DFT results

Task: estimate the PBEsol result for In₂Ga₂Al₂PN₅ (space group C2, #5).
Answer: energy of mixing from InGaAlN3 and InGaAlP3 in the Pmm2 structure 104.5 meV/atom